Crystal	Symmetry	System	Theory	Remark	Isotropic ¹¹⁹Sn hyperfine coupling constant A_iso [MHz]	Anisotropic ¹¹⁹Sn hyperfine coupling constant b (A∥ = a + 2b) [MHz]
rutile tin dioxide	P4₂/mnm, #136	point defect N_{O}, charge +2, spin 1/2, about C1 symmetry, nucleus: Sn with 5 O at 1.94 to 2.44 Å and 1 N at 2.06 Å, 2.06 Å from the atom with the most spin	HSE06 hybrid DFT	this charge is never the stable one; the isotropic part lacks core polarization	333	4.47